Computed values

[CCSD(T)//PBE0-D3(BJ)] the gas-phase reaction SbH2(NHMe) → SbH + MeNH2 (remark: not checked against measurements): enthalpy of reaction at 298 K = 72.1 kJ mol⁻¹
[r2SCAN-D4//ωB97X-D3(BJ)] protolytic ligand substitution of MoCl5(g) with (CH3)2NNH2(g) that produces Mo(CH3N(CH3)NH)Cl4(g) and releases HCl(g) (remark: the same calculation in ωB97M-V missed its lab check on transition metals' reaction enthalpies): ΔH_rxn at 298 K = -58.1 kJ mol⁻¹
[rev-vdW-DF2//PBE0-D3(BJ)] gas-phase reaction Al(Me-amd)I2 → Al(Me-amd)I + I, Me-amd: N,N'-dimethylacetamidinate (remark: not checked against measurements): enthalpy of reaction at 298 K = 338.5 kJ mol⁻¹
[optB88-vdW//PBE0-D3(BJ)] gas-phase reaction Si(CH3)3(OH) → Si(CH3)2(O) + CH4 (remark: not checked against measurements): enthalpy of reaction at 298 K = 139.0 kJ mol⁻¹
[PBE0-D3(BJ)] the gas-phase reaction GaMe3 + H2S → GaMe2(SH) + CH4 (remark: not checked against measurements): enthalpy of reaction at 298 K = -117.4 kJ mol⁻¹, entropy of reaction at 298 K and 1 bar = -8 J/(mol K)
[PBE0-D3(BJ)] gas-phase reaction PH2Et → PH + C2H6 (remark: not checked against measurements): enthalpy of reaction at 298 K = 192.6 kJ mol⁻¹, entropy of reaction at 298 K and 1 bar = 135 J/(mol K)
[ωB97M-V//PBE0-D3(BJ)] the gas-phase reaction Al(N(CH3)2)2(MeCp) → Al(MeCp) + CH3N(CH3)N(CH3)CH3 (remark: not checked against measurements): enthalpy of reaction at 298 K = 259.7 kJ mol⁻¹
[ωB97M-V//PBE0-D3(BJ)] gas-phase reaction B(OEt)3 + HF → BF(OEt)2 + EtOH (remark: not checked against measurements): enthalpy of reaction at 298 K = -11.1 kJ mol⁻¹, Gibbs free energy change of the reaction at 298 K and 1 bar = -25 kJ mol⁻¹, Gibbs free energy change of the reaction at 500 K and 1 bar = -36 kJ mol⁻¹, Gibbs free energy change of the reaction at 700 K and 1 bar = -46 kJ mol⁻¹